First-principles data

Compound & Space group & Case & Theory & Remark & Workfunction [eV] \\
\hline
SrCa2Zn2 & Cmmm & (100) surface, 4.4 Å film & PBEsol+D3(BJ) & - & 2.8 \\
tetragonal Hf$_{2}$Zr$_{2}$TiN$_{5}$ & I4mm, tetragonal & (110) surface, 9.0 Å thin film & HSE06 hybrid DFT & - & 1.9 \\
Ni$_{4}$S & - & slab cut parallel to the (001) plane, around 10 angstroms thick, outermost nickel swapped out for copper & r2SCAN meta-GGA & - & 4.2 \\
tetragonal Ti$_{4}$Ru$_{5}$Ge & P4/mmm, tetragonal & (101) surface, 6.0 Å thin film & HSE06 hybrid DFT & - & 3.5 \\
tetragonal Sc$_{4}$Pd$_{5}$Ag & P4/mmm, tetragonal & (110) surface, 4.7 Å thin film & DFT (PBEsol) & - & 3.7 \\
tetragonal UPS & P4/nmm, tetragonal & (100) surface, 7.4 Å thin film & DFT (PBEsol) & - & 4.0 \\
rhombohedral YCo$_{2}$Zn & R3m, rhombohedral & (11$\bar{2}$0) surface, 4.0 Å thin film & HISS & doubtful & 3.9 \\
rhombohedral Sr$_{2}$PtNiO$_{6}$ & R$\bar{3}$, rhombohedral & (11$\bar{2}$0) surface, 11.1 Å thin film & DFT (PBEsol) & - & 5.3 \\
TiMnFePt & F-43m & (110) surface, 8.5 Å film & AM05 & doubtful & 4.3 \\
tetragonal Sr$_{4}$Au$_{2}$N & I4/mmm, tetragonal & (100) surface, 7.6 Å thin film & HISS & - & 2.5 \\
Zr5MnSb2 & I4/mcm & (101) surface, 12.2 Å film & DFT (PBEsol) & - & 3.6 \\
tetragonal Pd$_{5}$Ag & P4/mmm, tetragonal & (110) surface, 11.7 Å thin film & DFT (PBEsol) & - & 5.1 \\
orthorhombic Ir$_{6}$NiGa$_{5}$ & Immm, orthorhombic & (001) surface, 12.7 Å thin film & r2SCAN meta-GGA & doubtful & 5.1 \\
monoclinic V$_{5}$Pd$_{7}$ & C2/m, monoclinic & (100) surface, 4.1 Å thin film & r2SCAN meta-GGA & doubtful: the cells may be in different spin or electronic states, so their differences needn't come from the stated change & 4.3 \\
trigonal Ru$_{3}$Ir$_{2}$Ni & P3m1, trigonal & (11$\bar{2}$0) surface, 8.1 Å thin film & r2SCAN meta-GGA & - & 4.6 \\
tetragonal Zr$_{2}$O & P4$_{2}$/mnm, tetragonal & (001) surface, 9.8 Å thin film & DFT (PBEsol) & - & 3.4 \\
Pd2ZnIn2 & P4/mbm & (100) surface, 10.3 Å film & HSE06 hybrid DFT & - & 4.4 \\
tetragonal Zr$_{3}$TiN$_{4}$ & I4/mmm, tetragonal & (100) surface, 9.0 Å thin film & HSE06 hybrid DFT & - & 1.9 \\
rhombohedral ScIr$_{2}$Ga$_{4}$ & R$\bar{3}$m, rhombohedral & (0001) surface, 6.9 Å thin film & r²SCAN+D3(BJ)+SOC & - & 4.4 \\
Ta4Rh & - & (110) film, about 10 Å thick ({310} on the underlying cubic axes), with Nb for the outermost Ta & r2SCAN meta-GGA & - & 3.8 \\
Mn2CoZn & P4mm & (110) surface, 8.0 Å film & HSE06 hybrid DFT & doubtful & 4.7 \\
LaIrGe$_{2}$ & - & slab cut parallel to the (001) plane, around 9 angstroms thick, outermost iridium swapped out for copper & HSE06 hybrid DFT & - & 3.9 \\
rhombohedral Mg$_{5}$Zn & R32, rhombohedral & (10$\bar{1}$0) surface, 7.7 Å thin film & HISS & - & 3.7 \\
CaPd2Sn & - & (001) film, about 11 Å thick (on the ordered crystal's own axes), with Cd for the outermost Ca & DFT (PBEsol) & - & 4.4 \\